cubic magnesium peroxide (#205), Nb on the Mg site (Nb_Mg), 1 in 8 by PBEsol+SOC -> net spin magnetization integrated over the cell 3 μB, highest spin magnetic moment among all atomic sites 0.614 μB, maximum on-site orbital magnetic moment (absolute value) 0.003 μB
Ge2N2O (Cm), Ag substituting for Ge, 1 in 12 by LDA -> net spin magnetization integrated over the cell 0.999 μB, highest spin magnetic moment among all atomic sites 0.279 μB
YSc4In2N7 (C2/m), Pb substituting for Sc (site 2 of 2), 1 in 8 by LDA (remark: doubtful: the moment doesn't fit the electron count, so bands are partly filled on this k-mesh) -> net spin magnetization integrated over the cell 0.508 μB, highest spin magnetic moment among all atomic sites 0.109 μB
monoclinic HfSnS₂Se₂ (#12), Sb on the Sn site (Sb_Sn) (next to 4 S and 2 Se), 1 in 4 by HISS (remark: doubtful) -> net spin magnetization integrated over the cell 0.500 μB, highest spin magnetic moment among all atomic sites 0.075 μB
orthorhombic Mg₂BiPO₆ (#63), Ge on the Bi site (Ge_Bi), 1 in 4 by PBEsol -> net spin magnetization integrated over the cell 1 μB, highest spin magnetic moment among all atomic sites 0.189 μB
alpha-gallium(III) oxide, Hf on the Ga site (Hf_Ga), 25% Hf by mBJ -> net spin magnetization integrated over the cell 1 μB, highest spin magnetic moment among all atomic sites 0.456 μB
tetragonal hafnium germanate (#88), Re on the Hf site (Re_Hf), 1 in 10 by r²SCAN+rVV10 -> net spin magnetization integrated over the cell 1 μB, highest spin magnetic moment among all atomic sites 0.625 μB
cubic calcium fluorosilicate (#225), neutral vacant Si site (Va_Si), 32-atom cell by HSE06 -> net spin magnetization integrated over the cell 4 μB, highest spin magnetic moment among all atomic sites 0.602 μB
trigonal Mo₂Se₃Te (#156), Fe on the Mo site (Fe_Mo) (next to 3 Se and 3 Te), 1 in 8 by LDA -> net spin magnetization integrated over the cell 2 μB, highest spin magnetic moment among all atomic sites 2.136 μB
trigonal SrRuOsO₆ (#149), S on the O site (S_O), 16.7% S by WC -> net spin magnetization integrated over the cell 0.000 μB
monoclinic RbAuI₄O₁₂ (#5), neutral vacant I site (Va_I) (site 2 of 2), 36-atom cell by PBEsol -> net spin magnetization integrated over the cell 1 μB
Cs2Mn3Se4 (Ibam), neutral Mn vacancy (site 1 of 2), 36-atom cell by r2SCAN (remark: not the ground state) -> net spin magnetization integrated over the cell 53 μB, highest spin magnetic moment among all atomic sites 4.489 μB
tetragonal Cs₄TeHI (#107), neutral Te-on-I antisite (Te_I), 35-atom cell by r²SCAN+D3(BJ)-ATM -> net spin magnetization integrated over the cell 1 μB, highest spin magnetic moment among all atomic sites 0.132 μB
rhombohedral LaHCl₂ (#160), neutral vacant La site (Va_La), 28-atom cell by rVV10 -> net spin magnetization integrated over the cell 1 μB
Ca2Al2O5 (Ima2), Bi substituting for Ca, 1 in 8 by PBEsol -> net spin magnetization integrated over the cell 1 μB, highest spin magnetic moment among all atomic sites 0.146 μB
rhombohedral RbLaTl₂I₆ (#146), neutral vacant Tl site (Va_Tl) (site 2 of 2), 30-atom cell by r²SCAN+D3(BJ)-ATM -> net spin magnetization integrated over the cell 1 μB, highest spin magnetic moment among all atomic sites 0.095 μB
tetragonal copper cadmium germanium selenide, Fe on the Cu site (Fe_Cu), 1 in 8 by HSE06 -> net spin magnetization integrated over the cell 3 μB, highest spin magnetic moment among all atomic sites 2.946 μB
thortveitite-type manganese(II) pyrophosphate, Au on the Mn site (Au_Mn), 1 in 8 by PBEsol (remark: not the ground state) -> net spin magnetization integrated over the cell 34 μB, highest spin magnetic moment among all atomic sites 4.272 μB
orthorhombic Gd₃AlO₆ (#36), neutral vacant Al site (Va_Al), 40-atom cell by PBEsol (remark: doubtful) -> net spin magnetization integrated over the cell 81 μB, highest spin magnetic moment among all atomic sites 6.838 μB
tetragonal spinel GeCu₂O₄, P on the O site (P_O), 1 in 16 by r²SCAN+rVV10 (remark: doubtful: the moment doesn't fit the electron count, so bands are partly filled on this k-mesh) -> net spin magnetization integrated over the cell 0.875 μB, highest spin magnetic moment among all atomic sites 0.677 μB
tetragonal Zr₂TiGeO₈ (#82), Al on the Ge site (Al_Ge), 1 in 4 by r²SCAN+rVV10 -> net spin magnetization integrated over the cell 1 μB, highest spin magnetic moment among all atomic sites 0.095 μB
wurtzite AlN (P63mc), Li substituting for Al, 1 in 36 by r²SCAN+D3(BJ) -> net spin magnetization integrated over the cell 2 μB, highest spin magnetic moment among all atomic sites 0.454 μB
wolframite-type scandium tantalate, Hf on the Sc site (Hf_Sc), 1 in 4 by HSE06 (remark: doubtful) -> net spin magnetization integrated over the cell 0.500 μB, highest spin magnetic moment among all atomic sites 0.172 μB
rhombohedral AcFePb₂O₆ (#146), Ge on the Pb site (Ge_Pb) (site 2 of 2), 1 in 6 by PBEsol -> net spin magnetization integrated over the cell 14.94 μB, highest spin magnetic moment among all atomic sites 3.889 μB